First-principles data

- Sn2Pb4SiO8 in I-4m2: SOGGA11 (remark: doubtful: it includes the strain energy of another functional's geometry) enthalpy of mixing ΔH_mix from the F-43m end members Sn6SiO8 and Pb6SiO8 -14.24 meV per atom